First-principles data

Task: estimate the r2SCAN result for orthorhombic GaInMg (Amm2).
Answer: resistivity times mean free path along worst axis 9.32 ×10⁻¹⁶ Ω m²

Q: What does r²SCAN+rVV10 give for rhombohedral HfDy3Tl3S8 (R-3m)?
A: The distance to the next valence band is 0.65 eV.

Task: estimate the r2SCAN result for triclinic ZnNaHP2O7 (P-1).
Answer: formation energy -2.2 eV/atom

Q: What does r2SCAN give for Mg4Au2In (R-3m)?
A: The states at the Fermi level is 0.34 per eV per atom.

Task: estimate the r²SCAN+U result for rhombohedral Pu3PbK4O12 (R-3).
Answer: field gradient Vzz (Pb) 0.80 ×10²¹ V/m² and field gradient's asymmetry (Pb) 0.79

Task: estimate the r2SCAN result for monoclinic Sn4Ni2Ca3 (C2/m).
Answer: elastic constant (C46) -1.6 GPa

Q: What does r2SCAN give for rhombohedral Al8ZrSc3 (R3m)?
A: The bulk modulus is 102 GPa.

Task: estimate the HSE06 result for monoclinic Fe2NaKCl8 (C2/m).
Answer: calculated band gap 3.7 eV

Task: estimate the r2SCAN result for tetragonal Ru3MnHf4 (P4/mmm).
Answer: interband ε2 (3 eV) 20 and interband ε2 (5 eV) 14

Task: estimate the r²SCAN+rVV10 result for LaS (P63/mmc).
Answer: plasmonic quality −ε1/ε2 at 633 nm 0.39, sunlight absorbed by an opaque piece 57 %, daylight through a 10 nm film 64 %, width of hyperbolic range 0.00 eV and mean interband ε2 from 800 to 2500 nm 22

Q: What does r2SCAN give for triclinic PdAgLa2O6 (P-1)?
A: The nearest neighbours (Pd–O) is 2.01 Å, the nearest neighbours (Ag–O) is 2.12 Å and the nearest neighbours (La–O) is 2.40 Å.

Q: What does r2SCAN give for tetragonal Ir3NiCa2Si4 (P-4m2)?
A: The nearest neighbours (Ir–Si) is 2.38 Å, the nearest neighbours (Ni–Si) is 2.38 Å and the nearest neighbours (Ca–Ir) is 3.11 Å.